With r²SCAN, we obtain for the (101) surface of Na4Li(CN2)2(N3) (space group I4/mmm) (remark: may be polar) a surface energy per unit area of 0.7 J/m².

With r²SCAN, we obtain for the (0001) surface plane of intermetallic Ir<sub>3</sub>Sn<sub>2</sub>Bi (space group P-62m, hexagonal) (another cut of the same face) a surface energy per unit area of 1.2 J/m².

With r²SCAN+rVV10, we obtain for the (10-14) surface of K2Na2ZnAs2 (space group R-3m) (remark: perhaps lowered by a distortion) a surface energy per unit area of 0.3 J/m².

With r²SCAN, we obtain for the (10-10) surface of InN (space group P63mc) a surface energy per unit area of 1.8 J/m².

Calculations on the (011) surface plane of CTe<sub>2</sub> (carbon ditelluride) (space group Cmce, orthorhombic) with r²SCAN+rVV10 yield a surface energy per unit area of 0.2 J/m².

With r²SCAN, we obtain for the (001) surface of ScHf4N4 (space group I4/m) a surface energy per unit area of 1.6 J/m².

Calculations on the (10-10) surface plane of W<sub>5</sub>B<sub>4</sub>C<sub>3</sub> (space group P-6m2, hexagonal) with r²SCAN yield a surface energy per unit area of 3.7 J/m².

With GGA-PBEsol, we obtain for the (111) surface of Pd2AgSi3Sb2P6 (space group I-42m) a surface energy per unit area of 0.9 J/m².

Calculations on the (010) surface plane of Zr<sub>2</sub>BN (space group Cmcm, orthorhombic) with r²SCAN yield a surface energy per unit area of 1.5 J/m².

With r²SCAN, we obtain for the (100) surface of zinc-blende GaAs (space group F-43m) a surface energy per unit area of 1.0 J/m². Experimentally, GaAs (F-43m) has a surface energy of 0.76 J/m² (single crystal, (110) face, double cantilever beam).

Calculations on the (10-14) surface plane of magnesium iron palladium oxide (MgFe<sub>2</sub>PdO<sub>6</sub>) (space group R3, rhombohedral) with r²SCAN+U (remark: may be polar) yield a surface energy per unit area of 1.5 J/m².

Calculations on the (311) surface plane of intermetallic AuBe<sub>2</sub> (space group Fd-3m, cubic) with r²SCAN yield a surface energy per unit area of 1.7 J/m².

With r²SCAN, we obtain for the (100) surface plane of intermetallic Pt<sub>5</sub>Zn<sub>4</sub>Ga (space group Pmmm, orthorhombic) a surface energy per unit area of 1.4 J/m².

With r²SCAN, we obtain for the (11-2) surface plane of calcium lanthanum tantalum oxide (Ca<sub>2</sub>LaTaO<sub>6</sub>) (space group P-1, triclinic) a surface energy per unit area of 1.2 J/m².

Calculations on the (001) surface plane of SiO<sub>4</sub>Se (space group P2<sub>1</sub>, monoclinic) with r²SCAN+rVV10 yield a surface energy per unit area of 0.3 J/m².

With r²SCAN, we obtain for the (10-11) surface plane of hafnium molybdenum silicide (Hf<sub>2</sub>Mo<sub>3</sub>Si) (space group P6<sub>3</sub>/mmc, hexagonal) a surface energy per unit area of 2.6 J/m².

Calculations on the (110) surface of HfTi3O8 (space group Cm) with r²SCAN+rVV10 yield a surface energy per unit area of 1.0 J/m².

With r²SCAN+rVV10, we obtain for the (001) surface plane of CdCuBS<sub>3</sub> (space group Cc, monoclinic) (remark: may be polar) a surface energy per unit area of 0.7 J/m².

With r²SCAN, we obtain for the (001) surface of ScCuAl4 (space group P4/mmm) a surface energy per unit area of 1.4 J/m².

Calculations on the (210) surface of K4In4Ge19 (space group P-43n) with r²SCAN (remark: may be polar) yield a surface energy per unit area of 0.7 J/m².

With r²SCAN, we obtain for the (010) surface plane of Li<sub>2</sub>Si<sub>2</sub>O<sub>5</sub> (LS2) (space group Ccc2, orthorhombic) a surface energy per unit area of 0.5 J/m².

With r²SCAN+rVV10, we obtain for the (10-14) surface plane of In<sub>7</sub>Ge<sub>2</sub>P<sub>7</sub> (space group R3m, rhombohedral) a surface energy per unit area of 0.8 J/m².

With r²SCAN+rVV10, we obtain for the (101) surface plane of cadmium beryllium telluride (CdBe<sub>4</sub>Te<sub>5</sub>) (space group I-4m2, tetragonal) (remark: may be polar) a surface energy per unit area of 0.6 J/m².

Calculations on the (010) surface plane of sodium thallium sulfide (NaTlS) (space group Pnma, orthorhombic) with r²SCAN yield a surface energy per unit area of 0.2 J/m².